Calculated properties

formula & system & functional & remark & E_seg relative to a substitutional site in bulk Cu (negative if bound) [eV] \\
\hline
Zr solute atom in the Σ7 (321)/[-111] symmetric tilt GB in face-centred cubic Cu & solute at the Cu site with the most free volume, 1 atom per 0.96 nm² & DFT-r2SCAN & this method missed its lab check & -1.26 \\